Calculated properties

monoclinic (P21/c) Hf0.5Zr0.5O2 with Ba on 3.12% of the cation sites and compensating vacancies on 1.56% of the O sites, clamped to the polar phase's (001) plane at 0% biaxial strain, in its own lowest orientation, one quasi-random Zr16Hf15BaO63 cell by r²SCAN+rVV10 → Bader charge of Hf (average) 2.71 e